1. CoAg (112̄0) surface [R3̄m], 9.5 Å thick film: DFT (PBEsol) density of states within about 0.2 eV of the Fermi level 1.191 states/eV per atom, spin polarisation near the Fermi level -71.86 %, largest spin moment on one atom 1.888 μB
2. Ag₃Cd [P6₃/mmc], neutral V_Cd, supercell size: 24 atoms: DFT (PBEsol) (remark: doubtful) density of states within about 0.4 eV of the Fermi level 0.306 states/eV per atom
3. rhombohedral ZnIn₂S₄, 2D slab, 1L: PBE+D3(BJ) cleavage energy 0.57 J/m²
4. ordered Ge₀.₈₇₅Si₀.₁₂₅ [P3m1], neutral Fᵢ, supercell size: 32 atoms: DFT (PBE) largest shift of a host atom 0.015 Å
5. NaLaOSe [R3m], I_Se, 1/13 substitution: DFT (PBE) substitution energy 1.40 eV
6. cuprite (Cu₂O), (111) facet, 12.4 Å thick film: HSE03 theoretical band gap 1.52 eV; vs observed: bulk Cu2O (cuprite, Pn-3m): band gap 2.0 eV
7. ordered Sc₀.₅In₀.₅N [P4/mmm]: HSEsol theoretical band gap 1.34 eV
8. ordered Ge₀.₅Si₀.₅O₂ [Cmmm], Cl_O (next to 2 Ge and 1 Si), 1/16 substitution: DFT (PBEsol) lattice constant a 6.397 Å, lattice constant b 6.211 Å, lattice constant c 2.835 Å, mean distance from the doped site to its 3 nearest neighbours 2.194 Å, change in volume per atom 8.932 %